First-principles data

PbCdSn2Sb4 in I-4 was studied in DFT (r2SCAN), where its density of states within about 0.2 eV of the Fermi level equals 0.305 states/eV per atom.
Within AK13, Rb₂CdZrO₄ in I-4 (remark: doubtful) is found to have a hole mass (harmonic mean over directions) of 3.002 m_e.
MgCd₂ZnSe₄ in R3m was studied in DFT (PBEsol), where its lowest optical phonon at the zone centre (negative if imaginary) equals 27.96 cm⁻¹.
Within DFT (r2SCAN), KLi₂F₃ in Immm (+0.8% isotropic strain within the (010) plane) (remark: without LO-TO splitting) is found to have a highest zone-center phonon of 476 cm⁻¹.